Formula & Case & Theory & Remark & α$_{iso}$ (static, electronic) [Å3] \\
\hline
gaseous Mo(CO)5(thf) & name: pentacarbonyl(tetrahydrofuran)molybdenum & ωB97M-V without VV10//ωB97X-D3(BJ) & not checked against measurements & 26.0 \\
gaseous Sb(NCO)3 & name: tris(isocyanato)antimony & ωB97M-V without VV10//ωB97X-D3(BJ) & not checked against measurements & 14.6 \\
gaseous SbH(NEtMe)2 & name: bis(ethylmethylamido)hydridoantimony & ωB97M-V without VV10//ωB97X-D3(BJ) & not checked against measurements & 20.1 \\
gaseous InCl2(hmds) & name: (bis(trimethylsilyl)amido)dichloroindium & ωB97M-V without VV10//ωB97X-D3(BJ) & not checked against measurements & 28.1 \\